DFT results

According to DFT-r2SCAN, the Sc adatom on Al/Sc-terminated L12 Al3Sc(100) (ideal cut, lowest-energy termination) (remark: not checked against measurements; uses lower magnetic states in which it wasn't relaxed) has an effective formation energy (stoichiometric bulk reference, 300 °C) of 2.59 eV.
According to DFT-PBEsol, the Al adatom on Sc-terminated C15 Al2Sc(100) (ideal cut, lowest-energy termination) (remark: not checked against measurements; this ideal face wouldn't be stable in equilibrium) has an effective formation energy (stoichiometric bulk reference, 300 °C) of 0.15 eV.
At the RPBE level, the Al adatom on Al-terminated D019 Al3Y(10-11) (most stable bulk-truncated termination) (remark: not checked against measurements; this ideal face wouldn't be stable in equilibrium) shows an effective formation energy (stoichiometric bulk reference, 300 °C) of 0.09 eV.
According to RPBE, a vacancy on the molybdenum sublattice in rhombohedral Al5Mo in No. 167 (remark: the same calculation in r2SCAN missed its lab check on diffusion in compounds) has a defect formation energy (effective), E_f^eff, for the on-stoichiometry crystal at 300 °C of 1.00 eV.
According to DFT-r2SCAN, the Si vacancy on Si/Ti-terminated FeB-type TiSi(001) (ideal cut, lowest-energy termination) (remark: not checked against measurements; may include the magnetism of the slab's underside; uses lower magnetic states in which it wasn't relaxed; this ideal face wouldn't be stable in equilibrium) has an effective formation energy (stoichiometric bulk reference, 300 °C) of 1.48 eV.
At the RPBE level, the Si adatom on the CrB-type ZrSi(001) surface with mixed Si/Zr termination (ideal bulk-truncated surface) (remark: not checked against measurements; this ideal face wouldn't be stable in equilibrium) shows an effective formation energy (stoichiometric bulk reference, 300 °C) of -0.60 eV.
According to DFT-PBEsol, V_Al-V_Mo divacancy in monoclinic Al8Mo3 in No. 12 (unit cell angle β = 101°) (remark: the same calculation in r2SCAN missed its lab check on diffusion in compounds) has a defect formation energy (effective), E_f^eff, for the on-stoichiometry crystal at 300 °C of 2.98 eV.
According to DFT-PBEsol, interstitial Si in RhSi in Pnma (remark: not checked against measurements) has a defect formation energy (effective), E_f^eff, for the on-stoichiometry crystal at 300 °C of 3.07 eV.
According to DFT-PBEsol, Ca–vacancy pair on the Al sublattice in tetragonal Al4Ca in No. 139 (remark: the same calculation in r2SCAN missed its lab check on diffusion in compounds) has a defect formation energy (effective), E_f^eff, for the on-stoichiometry crystal at 300 °C of 2.06 eV.
At the RPBE level, the Lu adatom on CrB-structured LuSi(110) with Si termination (most stable bulk-truncated termination) (remark: not checked against measurements; uses lower magnetic states in which it wasn't relaxed) shows an effective formation energy (stoichiometric bulk reference, 300 °C) of 0.29 eV.
According to DFT-PBEsol, the Si surface vacancy on MnP-structured NiSi(011) with Si termination (most stable bulk-truncated termination) (remark: not checked against measurements) has an effective formation energy (stoichiometric bulk reference, 300 °C) of 0.66 eV.
According to RPBE, the calcium vacancy on the calcium-terminated (111) face of C15-type Al2Ca (most stable rearrangement of the surface atoms found with 1×1 periodicity) (remark: not checked against measurements; this form of the face wouldn't be stable in equilibrium) has an effective formation energy (stoichiometric bulk reference, 300 °C) of 0.05 eV.
According to DFT-PBEsol, a single Hf vacancy at the mixed Al/Hf-terminated HfAl(111) surface (CrB type) (most stable bulk-truncated termination) (remark: not checked against measurements; its lowest form is Al vacancy plus Al on Hf's site) has an effective formation energy (stoichiometric bulk reference, 300 °C) of 0.77 eV.
At the RPBE level, the Al adatom on Al-terminated CsCl-type NiAl(100) (ideal cut, lowest-energy termination) (remark: not checked against measurements; this ideal face wouldn't be stable in equilibrium) shows an effective formation energy (stoichiometric bulk reference, 300 °C) of 0.30 eV.
According to DFT-r2SCAN, the Si vacancy on Si-terminated CuAl2-type Ta2Si(211) (top atoms shifted to the lowest form found in the cut's own cell) (remark: not checked against measurements; this form of the face wouldn't be stable in equilibrium) has an effective formation energy (stoichiometric bulk reference, 300 °C) of 0.33 eV.
At the DFT-r2SCAN level, the aluminum vacancy at the aluminum-terminated (101) face of Al3Ta in the D022 structure (most stable bulk-truncated termination) (remark: not checked against measurements; this ideal face wouldn't be stable in equilibrium) shows an effective formation energy (stoichiometric bulk reference, 300 °C) of 0.27 eV.
At the DFT-PBEsol level, the Cu vacancy on Al-terminated C2/m CuAl(110) (ideal cut, lowest-energy termination, cell with β = 125°) (remark: not checked against measurements; its lowest form is Al vacancy plus Al on Cu's site; a lower form of the defect may exist; may depend on the cell's size; this ideal face wouldn't be stable in equilibrium) shows an effective formation energy (stoichiometric bulk reference, 300 °C) of -0.20 eV.
At the DFT-r2SCAN level, the Cu vacancy on Al-terminated θ-CuAl2(001) (most stable bulk-truncated termination) (remark: not checked against measurements; its lowest form is Al vacancy plus Al on Cu's site) shows an effective formation energy (stoichiometric bulk reference, 300 °C) of 0.85 eV.
At the DFT-PBEsol level, the aluminum self-interstitial in hexagonal Al3Zr4 in No. 191 (remark: not checked against measurements) shows a defect formation energy (effective), E_f^eff, for the on-stoichiometry crystal at 300 °C of 4.08 eV.
At the DFT-PBEsol level, the Si vacancy on Si/V-terminated C40 VSi2(11-20) (ideal cut, lowest-energy termination) (remark: not checked against measurements; its lowest form is V vacancy plus V on Si's site; may include the magnetism of the slab's underside; uses lower magnetic states in which it wasn't relaxed; this ideal face wouldn't be stable in equilibrium) shows an effective formation energy (stoichiometric bulk reference, 300 °C) of 1.33 eV.
At the RPBE level, Ti_ad on Si/Ti-terminated C49-TiSi2(130) (most stable bulk-truncated termination) (remark: not checked against measurements; its lowest form is Ti on Si's site plus Si adatom; uses lower magnetic states in which it wasn't relaxed; this ideal face wouldn't be stable in equilibrium) shows an effective formation energy (stoichiometric bulk reference, 300 °C) of 1.48 eV.
According to RPBE, Si on Hf's site paired with one Hf vacancy in HfSi in Pnma (remark: the same calculation in r2SCAN missed its lab check on diffusion in compounds) has a defect formation energy (effective), E_f^eff, for the on-stoichiometry crystal at 300 °C of 4.81 eV.
At the DFT-PBEsol level, the lanthanum vacancy defect at the (112)-oriented surface of ThSi2-type LaSi2 terminated by silicon atoms (most stable bulk-truncated termination) (remark: not checked against measurements; this ideal face wouldn't be stable in equilibrium) shows an effective formation energy (stoichiometric bulk reference, 300 °C) of 0.48 eV.
According to DFT-PBEsol, the Ni vacancy on Si-terminated fluorite NiSi2(311) (most stable bulk-truncated termination) (remark: not checked against measurements; its lowest form is Si vacancy plus Si on Ni's site; which defect holds an off-stoichiometry is unsure; a lower form of the defect may exist; may depend on the cell's size; this ideal face wouldn't be stable in equilibrium) has an effective formation energy (stoichiometric bulk reference, 300 °C) of -0.08 eV.